formula & space group & system & lab value & method & remark & result \\
\hline
cubic SrSnO3 & Pm-3m & -1% uniaxial strain along [111] & - & PBEsol & - & E(ε) − E(0) 0.898 meV atom⁻¹; uniaxial stress (tension positive) -2.156 GPa \\
Ag$_2$LiScF$_6$ & No. 225 & P = 6 GPa & - & LDA & - & reciprocal of the direction-averaged inverse hole effective mass 2.243 m₀ \\
ordered In$_{0.5}$Ga$_{0.5}$S & No. 187 & - & - & LDA & - & V/N 22.8 A^3/atom \\
ordered AlAs$_{0.5}$Sb$_{0.5}$ & No. 156 & - & - & PBE & - & calculated E$_g$^dir 0.260 eV \\
4H(b)-tantalum(IV) selenide & - & -3.6% biaxial strain parallel to (0001) & unstrained TaSe2 (4Hb, P63/mmc): a = 3.46, c = 25.188 Å; unstrained TaSe2 (α): density 8.6 g/cm³ & PBE+D3(BJ) & - & lattice parameter a 3.304 angstrom; unit-cell parameter c 24.91 angstrom; density 9.560 g cm⁻³; mean nearest-neighbour (NN) spacing 2.572 angstrom; shortest Ta–neighbor distance in the first coordination shell 2.569 angstrom; distance from tantalum to the furthest atom in its first coordination sphere 2.575 angstrom \\
MgCo$_3$O$_4$ & No. 38 & - & - & rigid-ion Morse (force field) & not the ground state; without LO-TO splitting & ω$_{max}$(Γ) 666 cm^-1 \\
β-lutetium disilicate & - & +1% biaxial strain parallel to (010) & - & PBEsol & - & electron effective mass 0.45 m₀ \\
SrMn$_2$As$_2$ & No. 164 & - & - & HSE06 & not the ground state & magnetization M 1.77 μ_B/atom \\